Calculated properties

According to r2SCAN meta-GGA, Pd on Hf's site in monoclinic HfO2 [P21/c] (net spin 0 μB at charge 0 and 1 μB at charge -1) (remark: such values missed their lab check) has a Franck–Condon energy E_FC in final charge state 0, from the ground-state geometry of initial charge state -1 of 1.02 eV, a HR factor, q = 0, starting at the q = -1 geometry of 22, an effective harmonic phonon energy of the q = 0 potential energy curve in the 0/-1 configuration coordinate diagram of 41 meV, a Franck–Condon energy E_FC in final charge state -1, from the ground-state geometry of initial charge state 0 of 1.10 eV, a HR factor, q = -1, starting at the q = 0 geometry of 25 and an effective harmonic phonon energy of the q = -1 potential energy curve in the 0/-1 configuration coordinate diagram of 38 meV.